Simulation summary

Formula, System, Method, Remark, Standard Gibbs energy change at 25 °C [kJ/mol]
"the aqueous conversion of [WO2(C3H4O3)(OH)(H2O)]⁻ (distorted octahedral, singlet, ligand bound by 1 alcohol O and 1 carboxyl O) to [WO2(C3H4O3)(OH)]⁻ (trigonal bipyramidal, singlet, ligand bound by 1 alcohol O and 1 carboxyl O)", "balanced by liquid water; ligand, in any protonation state: L-lactate", ωB97M-V/SMD//B3LYP-D4 with no outer waters, not checked against measurements, 2.3
"aqueous conversion of [Ce(C7H3NO4)(H2O)6]⁺ (capped square antiprismatic, doublet, ligand bound by 2 carboxyl O and 1 ring N) to [Ce(C7H3NO4)(H2O)4]⁺ (capped trigonal prismatic, doublet, ligand bound by 2 carboxyl O and 1 ring N)", "balanced by liquid water; ligand, in any protonation state: dipicolinate", PBE0-D3(BJ)/SMD//B3LYP-D4 with no outer waters, not checked against measurements, 2.7